DFT results

B2GP-PLYP-D3(BJ)//ωB97X-D3(BJ) run on reaction CoI(CO)₃(g) → CoI(CO)₂(g) + CO(g) (remark: not checked against measurements; a ground state's spin is unsure) finished: bond strength (BDE, 0 K) = 1.11 eV
HSE06 run on a Si dangling bond (backed by two Si and one O) near the interface of HfO2 on Si(001), 0.6 Å into the Si from interface 2, the lower (001) face of Si against HfO2, total charge 0, reaction: Si-H + H′2 → Si-H′ + HH′ (remark: one path at one site in one model; the products have a lower arrangement; this method missed its lab check) finished: back-reaction barrier, Eb,rev = 1.39 eV
r2SCAN+rVV10 run on Sc/F co-substituted polar orthorhombic Hf₀.₅Zr₀.₅O₂, Sc at 6.25% of the cation sublattice and F at 3.12% of the anion sublattice, zero pressure, single Hf₁₅Zr₁₅Sc₂O₆₂F₂ SQS realization, uniform (no nucleation or domain walls) switching through the tetragonal phase finished: V/N_cation at the transition state = 33.54 Å³, computed band gap (at the transition state) = 4.83 eV
r2SCAN+rVV10 run on Zr-substituted HfO₂ (monoclinic, P21/c) with a Zr cation fraction of 25%, fully relaxed, single Hf₂₄Zr₈O₆₄ SQS finished: effective coordination number of Zr = 6.7, average bond length of Zr = 2.138 Å, effective coordination number of Hf = 6.7, average bond length of Hf = 2.127 Å, effective coordination number of O = 3.4, average bond length of O = 2.131 Å
a mean-field microkinetic model on optB88-vdW//rev-vdW-DF2 (worse than guessing on published processes) run on thermal ALD of RuAl on Al-terminated RuAl(100) from [RuCl2(CO)3]2, then AlH3(N(CH3)3), doses: 10 Pa for 2 s then 100 Pa for 10 s, with 5 s purges (remark: this model missed its lab check; growth from the precursor alone may be false; the model has no sink for the precursor's carbon, so any that stays limits growth; some by-products' volatility is assumed; the cycles deposit an excess of the co-reactant's metal, with solid C favoured; the co-reactant alone keeps depositing its own metal) finished: net growth per cycle of aluminum at a deposition temperature of 200 °C = 3.7 atoms/nm², net growth per cycle of ruthenium at a deposition temperature of 200 °C = 0.00 atoms/nm²
HSE06 on r2SCAN geometries run on glassy In₂O₃, O atom (bonded to 3 In at 2.05 to 2.09 Å) (the lower in coupling of 2 such), sample 2, generated by quenching, no defect introduced (remark: such values missed their lab check; a learned potential made the glass) finished: C_Q (e²qQ/h) of ¹⁷O = 5.60 MHz
rev-vdW-DF2 run on MnP-type IrSi (remark: has imaginary modes) finished: minimum Ir-Ir distance = 2.835 Å, d_min(Ir-Si) = 2.418 Å, minimum Si-Si distance = 2.738 Å
r2SCAN+rVV10 run on free-standing wz-GaN(101̄0) (bulk space group P6_3mc, thickness of 3 cation layers), uncovered surfaces (remark: not checked against measurements; the k-mesh can miss a band edge) finished: E_vac − E_CBM(bulk) averaged over both faces = 3.84 eV
r2SCAN ΔSCF run on amorphous indium gallium zinc oxide with an atomic ratio of In:Ga:Zn = 3:1:1, metal atom (of those within 4 Å) whose 1s level changes most at interstitial H (charge +1) (remark: not checked against measurements; a learned potential made the glass; without the cell's charged background, about 0.2 eV higher per unit of positive charge; some sites include a lasting rearrangement of the glass) finished: mean shift in In 3d core-electron binding energy (ΔCEBE) across 11 sites where the atom is indium, measured from that element's average in the defect-free film = 0.26 eV, lowest shift in In 3d core-electron binding energy (ΔCEBE) among 11 indium sites, measured from the indium mean in the defect-free film = 0.06 eV, In 3d core-level binding energy shift relative to the In average in the defect-free film (maximum over 11 sites where the atom is In) = 0.54 eV, average In 3d chemical shift for indium bonded to 5 O (4 sites, relative to the mean indium binding energy in the defect-free film) = 0.38 eV, average In 3d chemical shift for indium bonded to 6 O (6 sites, relative to the mean indium binding energy in the defect-free film) = 0.17 eV
HSE06 ΔSCF run on SiO2 on the polar faces of GaN, Ga atom (bonded to 3 N at 1.97 to 2.10 Å and 1 Ga at 2.67 Å; 1.8 Å from the defect's centre; 5.8 Å into the GaN from the interface at the Ga face (0001) of GaN) at an N vacancy (charge -1; 5.9 Å into the GaN from the interface at the N face (000-1) of GaN) in a stack (remark: atoms' shifts narrowly missed their lab check; one small model of the interface) finished: ΔEB(Ga 2p) relative to the same atom in the defect-free system = -0.83 eV
r2SCAN+rVV10//rev-vdW-DF2 run on CH₃NC(CH)O* + O* → CH₃NC(C)O* + OH* on Ru(101̄1) (remark: the same calculation in rev-vdW-DF2 missed its lab check) finished: transition-state energy relative to the separately adsorbed reactants = 1.34 eV
PBEsol + Landauer transport run on symmetric (310)[001] tilt GB (Σ = 5) in L1_2-phase Al₃Sc decorated with H interstitials, segregant areal density 0.95 nm^-2 (remark: the same calculation in r2SCAN missed its lab check on pure metals' clean boundaries; may not be converged) finished: increase in resistance-area product over the clean boundary = 0.060 fΩ m², RA = 1.82 fΩ m², mean electron reflection probability = 51.4 %, ballistic Landauer conductance per unit area = 0.2825 ×10¹⁵ S/m²
PBE0-D3(BJ)//ωB97X-D3(BJ) run on gas-phase dissociative ionization e⁻ + PEt → P + C2H5⁺ + 2 e⁻ (remark: not checked against measurements) finished: minimum energy thermochemically required for the reaction at 0 K = 10.82 eV
scalar-relativistic r2SCAN run on isolated neutral Rb–Au diatomic system, CM-frame energies, classical scattering off the repulsive wall of the lowest electronic state found (remark: not checked against measurements) finished: diffusion cross section at 100 eV = 5.17 Å², diffusion cross section at 300 eV = 3.36 Å², diffusion cross section at 1000 eV = 1.94 Å², diffusion cross section at 3000 eV = 1.06 Å²
r2SCAN+rVV10 run on ZrO₂ in the monoclinic P21/c structure, Ca content 3.12% of cation sites, oxygen-vacancy content 1.56% compensating and 1.56% uncompensated, per oxygen site, fully relaxed, single Zr₃₁CaO₆₂ SQS (remark: not checked against measurements) finished: Hill-averaged bulk modulus = 163 GPa, polycrystalline shear modulus in the Hill approximation = 86 GPa
ωB97X-D3(BJ) run on gaseous CH2CN⁺, singlet, cation of: cyanomethyl radical finished: bond length between C and H = 1.093 Å, C-C internuclear distance = 1.368 Å, bond length between C and N = 1.167 Å
r2SCAN+rVV10 run on one gold atom on free-standing monolayer 1H-WSe₂ with a vacancy of one tungsten and all its six selenium neighbours, in its adsorbed configuration (remark: this method missed its lab check) finished: perpendicular distance from the mid-plane of the sheet = 0.00 Å
PBEsol ΔSCF on r2SCAN geometries run on 2H-Se₂W in P6₃/mmc, complex formed by interstitial hydrogen and a nitrogen substitutional on selenium, 2H polytype, at the measured lattice, charge 0, atom: N with 1 H at 1.02 Å and 3 W at 2.10 Å, part of the defect (remark: such values missed their lab check) finished: N 1s core-level shift with respect to N_Se in the -1 charge state = 1.78 eV
ωB97M-V//PBE0-D3(BJ) run on gas-phase reaction ZnMe2(NMe3) → ZnMe2 + NMe3 (remark: not checked against measurements) finished: bond dissociation enthalpy at 298 K = 39.0 kJ/mol, reaction free energy at 298 K and 1 bar = -3 kJ/mol, reaction free energy at 500 K and 1 bar = -32 kJ/mol, reaction free energy at 700 K and 1 bar = -60 kJ/mol
r²SCAN run on amorphous indium gallium zinc oxide with an atomic ratio of In:Ga:Zn = 1:2:1, O atom (bonded to 1 In, 2 Ga and 1 Zn; 2.40 Å from the defect) at an O vacancy holding two H (charge +2; as one H on metal and a hydroxyl; the missing O was bonded to 1 Ga and 3 Zn; nearest metals Zn at 1.8 Å, Zn at 1.9 Å, Zn at 2.1 Å, Ga at 2.4 Å and In at 3.4 Å) (remark: not checked against measurements; a learned potential made the glass; without the cell's charged background, about 0.2 eV higher per unit of positive charge; with the core hole its sign may differ) finished: O 1s binding energy shift in the initial-state approximation, relative to the O mean in the pristine film = 0.40 eV, initial-state chemical shift of the O 1s XPS binding energy from the same atom's defect-free value = 0.79 eV
harmonic transition-state theory on rev-vdW-DF2 run on HN(CH₃)₂* → N(CH₃)₂* + H* on N/Ti-terminated TiN(100) (remark: this method missed its lab check on barriers) finished: log10(kf/s⁻¹) at 200 °C = 2.8, log10(kf/s⁻¹) at 300 °C = 4.5, log10(kf/s⁻¹) at 400 °C = 5.8, log10 kb (s⁻¹ per site, unit coverages) at 300 °C = 8.0, log₁₀ of the surface reaction probability per collision from the gas phase at 300 °C = -4.0
HSE06-D3(BJ)//r2SCAN+rVV10 with a ωB97M-V cluster correction run on (101) surface of α-cristobalite SiO₂ with a single-silanol density of 4.9 nm⁻², etch step (*NH)(*O)2SiF + HF(g) + H2O(g) → (*NH)(*O)SiF2 + *OH + H2O(g) (HF breaking the Si-O back bond, with H2O as the proton's relay; NH in place of one of the site's O neighbours), periodic slab with a lateral area of 1.63 nm² (remark: not checked against measurements; a better way to the gas may need less) finished: desorption energy E_des of the volatile product = 0.70 eV
LAK on r2SCAN geometries run on low-density amorphous structure of InGaZnO₄ at 5.24 grams per cubic centimetre, O atom (bonded to 2 Ga and 1 Zn; 2.72 Å from the defect) at interstitial H (charge +1; as a hydroxyl; nearest metals In at 2.4 Å, In at 2.6 Å, Ga at 2.9 Å, Ga at 3.0 Å and Zn at 3.2 Å) (remark: such values missed their lab check; a learned potential made the glass) finished: C_Q (e²qQ/h) of ¹⁷O = 4.99 MHz
RPBE run on the (312) twin boundary in MnP-type NiSi (remark: not checked against measurements; a lower structure may exist) finished: γGB = 0.951 J/m2
RPBE//r2SCAN+rVV10 run on O-covered Pt(111) at a coverage of 15.0 O atoms/nm², starting from the clean surface, reaction 1/2 O2(g) → O(surface), lateral cell area of 0.80 nm² (remark: r2SCAN+rVV10 missed its lab check; a rebuilt layer, which a real surface needn't reach; r2SCAN+rVV10's magnetism here may be an artefact) finished: mean differential reaction energy over the range from zero to this coverage = -0.40 eV, mean energy change of the reaction on going from 11.2 nm⁻² to this coverage = -0.17 eV
HSE06 run on o-HfO₂ in Pca2₁, hafnium-site vacancy, charge -1, spin 1/2, about C1 symmetry, nucleus: Hf with 7 O at 2.02 to 2.40 Å, 2.4 Å from the atom with the most spin (remark: the state is in doubt; the electron may be partly the host's own; the isotropic part lacks core polarization) finished: isotropic hyperfine coupling constant of ¹⁷⁷Hf = -3.82 MHz, axial part (A∥ − A_iso)/2 of the ¹⁷⁷Hf hyperfine tensor = 1.19 MHz
rev-vdW-DF2 run on Mo((CH3)3CN)2(N(CH3)2)2 adsorbed on Mo(110) precovered with 11.4 Si per nm², 1.75 nm² cell (remark: the surface itself rearranges) finished: minimum adsorbate–surface Mo–Si distance = 2.43 Å, minimum adsorbate–surface N–Si distance = 1.75 Å, longest intra-adsorbate C-C bond length = 1.54 Å, maximum Mo–N bond distance in the adsorbate = 2.53 Å, maximum C–N bond distance in the adsorbate = 1.52 Å
PBE0-D3(BJ) on r2SCAN+rVV10 geometries run on amorphous CaMgSi2O6, reaction Ca-O + H2O → Ca-OH + H-O of one molecule with one Ca-O bond, at one 2.27 Å bond picked as typical, with the attacked Ca bonded to 6 O, and the leaving O to 1 Si and 2 Ca at angles of 117° and 135° to the bond (remark: barely checked against measurements; a learned potential made the glass; other bonds change too; probably about 0.2 eV too low, to judge by coupled cluster on molecules; the search is unsure in glasses with a metal; the attacked bond doesn't fully break) finished: transition-state energy relative to the gas-phase molecule and pristine glass = 1.26 eV
LAK on r2SCAN geometries run on amorphous indium gallium zinc oxide with an atomic ratio of In:Ga:Zn = 5:1:3, In atom (with a share of the trapped electrons; neighbours O at 2.15, 2.19, 2.23 and 2.34 Å; nearest metal Zn at 2.61 Å; 3.88 Å from the defect) at interstitial H (charge -1; as a hydroxyl; nearest metals Zn at 2.3 Å, Zn at 2.6 Å, Zn at 2.6 Å, In at 2.7 Å and Ga at 3.0 Å) (remark: such values missed their lab check, which had only other elements; a learned potential made the glass; it may ionize in a larger cell; metals trap two of the electrons, and in HSE06 such forms are almost never as stable as charge +1) finished: QCC C_Q for In-115 = -183 MHz, asymmetry parameter of the nuclear quadrupole interaction = 0.13
HSE06-D3(BJ)//r2SCAN+rVV10 run on clean Si(001)-(2×1) with one subsurface Ga atom just below the reaction site, reaction Si2H6(g) → Si2H5* + H* (dissociative adsorption) at the two atoms of one dimer (bare Si and bare Si), 2.36 nm² slab cell (remark: not checked against measurements) finished: precursor-state adsorption energy before reaction (negative = bound) = -0.78 eV, overall reaction energy, from the separated reactants to the product = -2.70 eV
HSE06 run on nitrogen substituting for oxygen in amorphous indium gallium zinc oxide (In:Ga:Zn = 2:1:3), O site, d(Zn–O) = 1.88, 1.92 Å and d(In–O) = 2.04 Å in the defect-free cell (remark: a learned potential made the glass; not checked against measurements, and a related check on crystals missed; a single hole may be bound too weakly; one site in one model; includes a lasting rearrangement of the glass) finished: donor ionization energy (0/+1) = -0.18 eV, E(0/+1) - E_VBM = 2.44 eV
LAK on r2SCAN geometries run on amorphous indium gallium zinc oxide with an atomic ratio of In:Ga:Zn = 2:1:1, O atom (bonded to 3 In and 1 Zn; 2.63 Å from the defect) at interstitial H (charge -1; as a hydroxyl; nearest metals Zn at 2.3 Å, In at 2.6 Å, In at 2.7 Å, In at 3.0 Å and In at 3.0 Å) (remark: such values missed their lab check; a learned potential made the glass; it may ionize in a larger cell; metals trap two of the electrons, and in HSE06 such forms are almost never as stable as charge +1) finished: C_Q (e²qQ/h) of ¹⁷O = -1.93 MHz